Calculations on Zn2PdO4 (No. 74) (at 300 K) with r2SCAN yield a lattice thermal conductivity κL of 16 W/m·K, a lattice thermal conductivity κl in the absence of isotopic disorder of 17 W/m·K, a lattice thermal conductivity including grain-boundary scattering (100 nm grains) of 7.5 W/m·K, a lattice thermal diffusivity αL of 5.6 mm²/s, a constant-volume heat capacity of 2.91 MJ/(m³ K) and an anharmonic phonon linewidth as a percentage of phonon frequency (weighted by heat capacity) of 1.5. Calculations on Rb2Pt3S4 (Fmmm) with r²SCAN + spin-orbit coupling yield an intrinsic Seebeck coefficient at 900 K of -435 μV K⁻¹. With r2SCAN, we obtain for dicalcium ruthenate (No. 14) an rms atomic displacement of calcium per Cartesian direction at 0 K of 0.051 Å, an rms atomic displacement of ruthenium per Cartesian direction at 0 K of 0.030 Å and an rms atomic displacement of oxygen per Cartesian direction at 0 K of 0.059 Å. Calculations on free carriers (electrons) in TaSiAs (No. 129) with r²SCAN + spin-orbit coupling (remark: The undoped crystal's own electrons and holes change the coefficient by 10 μV/K or more up to 10²¹ per cm³ at 300 K, up to 10²¹ at 600 K and up to 10²¹ at 900 K, and the second set's often at heavier doping and lower temperature too. Those values, of which some even have their sign reversed, hang on the overlap, and on giving electrons and holes the same relaxation time. r2SCAN can close a real gap. HSE06 gives these bands no gap) yield a Seebeck coefficient (1e+18 cm⁻³ doping, 600 K) of 0 μV K⁻¹, a Seebeck coefficient (1e+19 cm⁻³ doping, 600 K) of -1 μV K⁻¹, a Seebeck coefficient (1e+20 cm⁻³ doping, 600 K) of -2 μV K⁻¹ and a Seebeck coefficient (1e+21 cm⁻³ doping, 600 K) of -18 μV K⁻¹. Calculations on free carriers (electrons) in K2LiVO4 (No. 12) with r²SCAN + spin-orbit coupling (remark: The electrons are so heavy that they may hop rather than move in bands, which the calculation assumes) yield a Seebeck coefficient (1e+18 cm⁻³ doping, 600 K) of -832 μV K⁻¹, a Seebeck coefficient (1e+19 cm⁻³ doping, 600 K) of -634 μV K⁻¹, a Seebeck coefficient (1e+20 cm⁻³ doping, 600 K) of -435 μV K⁻¹ and a Seebeck coefficient (1e+21 cm⁻³ doping, 600 K) of -238 μV K⁻¹. Calculations on MoAl5 (No. 182) with HSE06 + spin-orbit coupling yield an intrinsic thermopower at 300 K with a scattering rate proportional to the density of states of 15 μV K⁻¹, an intrinsic thermopower at 600 K with a scattering rate proportional to the density of states of 22 μV K⁻¹ and an intrinsic thermopower at 900 K with a scattering rate proportional to the density of states of 27 μV K⁻¹. Calculations on Mg4SiS6 (No. 9) with r2SCAN (remark: signs depend on the cell's orientation) yield an e11 component of the piezoelectric stress tensor of -0.29 C m⁻², an e12 component of the piezoelectric stress tensor of 0.13 C m⁻², an e13 component of the piezoelectric stress tensor of -0.02 C m⁻², an e15 component of the piezoelectric stress tensor of -0.17 C m⁻², an e24 component of the piezoelectric stress tensor of -0.38 C m⁻² and an e26 component of the piezoelectric stress tensor of 0.23 C m⁻². With r2SCAN, we obtain for Ba2AlF7 (C2/c) a highest infrared-active longitudinal optical mode frequency of 756 1/cm. With r²SCAN+rVV10 and HSE06, we obtain for Ba3VS5 (Pnma) a highest infrared-active longitudinal optical mode frequency of 504 1/cm. With HSE06 + spin-orbit coupling, we obtain for Hg2CdTe2Se (No. 36) an intrinsic a-axis conductivity normalised by the relaxation time τ at 300 K of 0.0082 ×10¹⁸ per Ω m s, an intrinsic a-axis conductivity normalised by the relaxation time τ at 600 K of 0.23 ×10¹⁸ per Ω m s, an intrinsic a-axis conductivity normalised by the relaxation time τ at 900 K of 0.80 ×10¹⁸ per Ω m s, an intrinsic b-axis conductivity per unit relaxation time (σb/τ) at T = 300 K of 0.0075 ×10¹⁸ per Ω m s, an intrinsic b-axis conductivity per unit relaxation time (σb/τ) at T = 600 K of 0.21 ×10¹⁸ per Ω m s and an intrinsic b-axis conductivity per unit relaxation time (σb/τ) at T = 900 K of 0.75 ×10¹⁸ per Ω m s. Calculations on zircon-type calcium chromate(VI) with r2SCAN yield an energy above hull (E_hull) of 0.0 meV per atom, a cohesive energy per atom of 5.35 eV per atom and a crystal density of 3.17 g/cm³. Measurements on it find a density of 3.14 g/cm³ (chromatite). Calculations on 8H-zinc(II) sulfide (at 300 K) with r2SCAN yield a median mean free path of heat carriers of 330 nm, a thermal-conductivity-weighted median phonon group velocity of 2.7 km/s and a median relaxation time of heat-carrying phonons of 120 ps. With r2SCAN, we obtain for BaZnPF (No. 129) (at 300 K) a median mean free path of heat carriers of 30 nm, a thermal-conductivity-weighted median phonon group velocity of 2.2 km/s and a median relaxation time of heat-carrying phonons of 14 ps. With r²SCAN+rVV10, we obtain for caesium tetrachloropalladate(II) (No. 123) a vibrational free energy at 50 K of 23 meV per atom, a vibrational free energy at 100 K of 16 meV per atom, a vibrational free energy at 200 K of -12 meV per atom, a vibrational free energy at 298 K of -51 meV per atom, a vibrational free energy at 600 K of -215 meV per atom and a vibrational free energy at 1000 K of -491 meV per atom. With r2SCAN, we obtain for CaCu2O4 (No. 53) an average frequency weighted by the Ca partial VDOS of 209 1/cm, an average frequency weighted by the Cu partial VDOS of 282 1/cm and an average frequency weighted by the O partial VDOS of 456 1/cm. With r2SCAN, we obtain for Sr3Al4O9 (No. 2) a VBM shift per unit temperature at 300 K excluding lattice expansion of 0.80 meV/K, a zero-point renormalization of the valence band maximum at fixed lattice parameters of 455 meV and an electron–phonon renormalisation of the valence band maximum at 300 K with fixed lattice parameters of 608 meV. With r2SCAN, we obtain for Ca3LaP3 (No. 198) an electron–LO-phonon coupling constant αe of 1.54, an electron-polaron binding energy Eb of 55 meV, a dimensionless Fröhlich hole–phonon coupling constant of 0.858, a hole polaron stabilization energy of 30 meV, a polaronic hole mass of 0.55 m_0 and an effective LO phonon energy ħω_LO of 35 meV. Calculations on BaYCuCoO5 (P4mm) with r²SCAN+U and HSE06 yield a max. longitudinal piezo coefficient e of 2.01 C m⁻², an effective d33 along the optimum direction of 18.0 pC/N, a largest shear piezoelectric strain coefficient of 14.9 pC/N, an absolute value of the hydrostatic piezoelectric charge coefficient of 13.8 pC/N, a maximum g33 over all directions of 88.6 mV m/N and a largest squared thickness coupling factor of 15.8 %. With r2SCAN, we obtain for Sm2O2Te (No. 139) (remark: without LO-TO splitting) a maximum zone-center phonon frequency (no LO-TO splitting) of 497 1/cm. Calculations on Na2PdH4 (No. 139) with r2SCAN yield a vibrational free energy at 50 K of 122 meV per atom, a vibrational free energy at 100 K of 119 meV per atom, a vibrational free energy at 200 K of 109 meV per atom, a vibrational free energy at 298 K of 92 meV per atom, a vibrational free energy at 600 K of 13 meV per atom and a vibrational free energy at 1000 K of -137 meV per atom. Calculations on C14H18O12S2Zn (No. 2) with r²SCAN+rVV10 and r²SCAN yield a position of the strongest infrared absorption band of 2870 1/cm, a maximum IR mode intensity of 5976 km/mol, a total IR intensity of 28626 km/mol and a highest infrared-active longitudinal optical mode frequency of 3691 1/cm. Calculations on holes in Cu2MgRh4S8 (R-3m) with HSE06 + spin-orbit coupling yield a Seebeck coefficient (1e+18 cm⁻³ doping, 900 K) of -280 μV K⁻¹, a Seebeck coefficient (1e+19 cm⁻³ doping, 900 K) of 514 μV K⁻¹, a Seebeck coefficient (1e+20 cm⁻³ doping, 900 K) of 428 μV K⁻¹ and a Seebeck coefficient (1e+21 cm⁻³ doping, 900 K) of 231 μV K⁻¹. With r2SCAN, we obtain for Sc3As2S (Immm) an average self-force constant of Sc of 112 N/m, an average self-force constant of As of 158 N/m and an average self-force constant of S of 111 N/m. With r²SCAN+rVV10, we obtain for NbOI2 (C2) (at 300 K) a cubic anharmonic force as a percentage of the harmonic force at classical thermal displacements of 17, a percentage share of four-phonon interactions in the scattering of heat-conducting phonons of 10 and a coherences' conductivity κC as a percentage of total lattice thermal conductivity of 1.